Simulation summary

Within DFT (r2SCAN), MgO12Ru2Sr6 in #12 is found to have an average on-site IFC (Sr) of 110 N/m, an average on-site IFC (Mg) of 195 N/m, an average on-site IFC (Ru) of 608 N/m and an average on-site IFC (O) of 174 N/m.
AsS2 in #4 was studied in r²SCAN+rVV10, where its average on-site IFC (As) equals 166 N/m and its average on-site IFC (S) equals 139 N/m.
Within DFT (r2SCAN), La2P3N7 in C2/c is found to have an average on-site IFC (La) of 179 N/m, an average on-site IFC (P) of 721 N/m and an average on-site IFC (N) of 371 N/m.
Within DFT (r2SCAN), HoBi2O4Cl in P4/mmm is found to have an average on-site IFC (Ho) of 192 N/m, an average on-site IFC (Bi) of 226 N/m, an average on-site IFC (O) of 163 N/m and an average on-site IFC (Cl) of 31 N/m.
Within DFT (r2SCAN), O5SbTa in #15 is found to have an average on-site IFC (Ta) of 501 N/m, an average on-site IFC (Sb) of 622 N/m and an average on-site IFC (O) of 268 N/m.
gillardite (Cl2Cu3H6NiO6) was studied in r²SCAN+U, where its average on-site IFC (Cu) equals 204 N/m, its average on-site IFC (Ni) equals 211 N/m, its average on-site IFC (O) equals 399 N/m, its average on-site IFC (H) equals 253 N/m and its average on-site IFC (Cl) equals 55 N/m.
Within DFT (r2SCAN), barium holmium tantalate in #87 is found to have an average on-site IFC (Ba) of 90 N/m, an average on-site IFC (Ho) of 265 N/m, an average on-site IFC (Ta) of 465 N/m and an average on-site IFC (O) of 170 N/m.
Within DFT (r2SCAN), CdGe2MgP4 in #82 is found to have an average on-site IFC (Mg) of 105 N/m, an average on-site IFC (Cd) of 95 N/m, an average on-site IFC (Ge) of 207 N/m and an average on-site IFC (P) of 175 N/m.
Within DFT (r2SCAN), NbRhSi in #62 is found to have an average on-site IFC (Nb) of 196 N/m, an average on-site IFC (Rh) of 236 N/m and an average on-site IFC (Si) of 224 N/m.
Within r²SCAN+rVV10, PSbSr2Zn in #11 is found to have an average on-site IFC (Sr) of 67 N/m, an average on-site IFC (Zn) of 99 N/m, an average on-site IFC (Sb) of 81 N/m and an average on-site IFC (P) of 126 N/m.
Within DFT (r2SCAN), Al3B4InO12 in #155 is found to have an average on-site IFC (In) of 182 N/m, an average on-site IFC (Al) of 327 N/m, an average on-site IFC (B) of 645 N/m and an average on-site IFC (O) of 385 N/m.
copper bismuth oxide in #108 was studied in DFT (r2SCAN), where its average on-site IFC (Bi) equals 233 N/m, its average on-site IFC (Cu) equals 246 N/m and its average on-site IFC (O) equals 176 N/m.
Within DFT (r2SCAN), MnN3Sr3 in #63 is found to have an average on-site IFC (Sr) of 104 N/m, an average on-site IFC (Mn) of 417 N/m and an average on-site IFC (N) of 164 N/m.
Within DFT (r2SCAN), 4H-silicon carbide in #186 is found to have an average on-site IFC (Si) of 420 N/m and an average on-site IFC (C) of 406 N/m.
Within DFT (r2SCAN), AsCrRh in #189 is found to have an average on-site IFC (Cr) of 90 N/m, an average on-site IFC (Rh) of 162 N/m and an average on-site IFC (As) of 184 N/m.
LiH2C5O4 in #2 was studied in DFT (r2SCAN), where its average on-site IFC (Li) equals 77 N/m, its average on-site IFC (H) equals 209 N/m, its average on-site IFC (C) equals 805 N/m and its average on-site IFC (O) equals 469 N/m.